Q: What does r2SCAN give for an O atom (bonded to 1 In and 2 Ga; 3.31 Å from the defect) at an O vacancy holding two H (charge +2; as one H on metal and a hydroxyl; the missing O was bonded to 3 Zn; nearest metals Zn at 1.8 Å, Zn at 2.2 Å, Zn at 2.5 Å, Zn at 3.2 Å and In at 3.7 Å) in amorphous InGaZnO4 quenched at 270 K/ps (remark: not checked against measurements; a learned potential made the glass; without the cell's charged background, about 0.2 eV higher per unit of positive charge; with the core hole its sign may differ)?
A: The ΔE_B(O 1s, initial state) with respect to the pristine-film O average is -0.52 eV and the O 1s binding energy shift in the initial-state approximation, relative to the same atom without the defect is -0.04 eV.

Q: What does r2SCAN give for an O atom (bonded to 1 In and 3 Zn; 3.50 Å from the defect) at an O vacancy holding two H (charge 0; as two H on metals; the missing O was bonded to 3 In; nearest metals In at 2.0 Å, In at 2.3 Å, In at 2.8 Å, Zn at 3.5 Å and Zn at 3.6 Å) in In-Zn-O in the amorphous phase (In:Zn at. ratio 1:5) (remark: not checked against measurements; a learned potential made the glass; with the core hole its sign may differ)?
A: The ΔE_B(O 1s, initial state) with respect to the pristine-film O average is 0.27 eV and the O 1s binding energy shift in the initial-state approximation, relative to the same atom without the defect is 0.00 eV.

Task: estimate the r2SCAN result for an O atom (bonded to 3 Ga; 3.50 Å from the defect) at an O vacancy (charge +2; the missing O was bonded to 2 Ga and 1 Zn; nearest metals Zn at 2.2 Å, Ga at 2.3 Å, Ga at 2.6 Å, Zn at 3.3 Å and Zn at 3.5 Å) in amorphous In-Ga-Zn oxide (In:Ga:Zn = 1:2:1) (remark: not checked against measurements; a learned potential made the glass; without the cell's charged background, about 0.2 eV higher per unit of positive charge; with the core hole its sign may differ).
Answer: ΔE_B(O 1s, initial state) with respect to the pristine-film O average 0.01 eV and O 1s binding energy shift in the initial-state approximation, relative to the same atom without the defect -0.23 eV

Q: What does r2SCAN give for an O atom (bonded to 3 In and 1 Zn; to 2 In and 1 Zn without the defect; 3.31 Å from the defect) at interstitial H (charge +1; as a hydroxyl; nearest metals Zn at 2.2 Å, Ga at 2.5 Å, In at 2.6 Å, In at 2.9 Å and In at 2.9 Å) in amorphous In-Ga-Zn oxide (In:Ga:Zn = 3:1:2) (remark: not checked against measurements; a learned potential made the glass; without the cell's charged background, about 0.2 eV higher per unit of positive charge; with the core hole its sign may differ)?
A: The ΔE_B(O 1s, initial state) with respect to the pristine-film O average is -0.13 eV and the O 1s binding energy shift in the initial-state approximation, relative to the same atom without the defect is 0.29 eV.

Task: estimate the r2SCAN result for an O atom (bonded to 3 In and 1 Zn; 3.50 Å from the defect) at interstitial H (charge -1; as H on metal; nearest metals In at 1.8 Å, In at 2.7 Å, In at 2.7 Å, In at 3.1 Å and In at 3.1 Å) in amorphous phase of In-Ga-Zn-O with 10:1:1 cation stoichiometry (remark: not checked against measurements; a learned potential made the glass; usually not the lowest form at this charge; without the cell's charged background, about 0.2 eV higher per unit of positive charge; with the core hole its sign may differ).
Answer: ΔE_B(O 1s, initial state) with respect to the pristine-film O average 0.35 eV and O 1s binding energy shift in the initial-state approximation, relative to the same atom without the defect -0.15 eV

Task: estimate the r2SCAN result for an O atom (bonded to 1 In and 2 Ga; 3.74 Å from the defect) at interstitial H (charge -1; as H on metal; nearest metals In at 1.8 Å, Ga at 1.9 Å, In at 2.8 Å, In at 3.0 Å and In at 3.2 Å) in amorphous phase of In-Ga-Zn-O with 3:1:1 cation stoichiometry (remark: not checked against measurements; a learned potential made the glass; usually not the lowest form at this charge; without the cell's charged background, about 0.2 eV higher per unit of positive charge; with the core hole its sign may differ).
Answer: ΔE_B(O 1s, initial state) with respect to the pristine-film O average -0.09 eV and O 1s binding energy shift in the initial-state approximation, relative to the same atom without the defect -0.27 eV

Q: What does r2SCAN give for an O atom (bonded to 2 In and 1 Ga; 2.52 Å from the defect) at an O vacancy holding one H (charge +1; as H on metal; the missing O was bonded to 2 Ga and 1 Zn; nearest metals Ga at 1.8 Å, Zn at 1.9 Å, Ga at 2.6 Å, Ga at 2.7 Å and Ga at 3.7 Å) in amorphous phase of In-Ga-Zn-O with 2:1:1 cation stoichiometry (remark: not checked against measurements; a learned potential made the glass; without the cell's charged background, about 0.2 eV higher per unit of positive charge; with the core hole its sign may differ)?
A: The ΔE_B(O 1s, initial state) with respect to the pristine-film O average is -0.09 eV and the O 1s binding energy shift in the initial-state approximation, relative to the same atom without the defect is 0.23 eV.